Calculated properties

1. YPd3Ge (P4mm), +2% biaxial strain in the (001) plane: PET-MAD-S 1.6 (machine-learned potential) energy relative to the unstrained cell 5.360 meV/atom, mean in-plane stress, positive in tension 2.264 GPa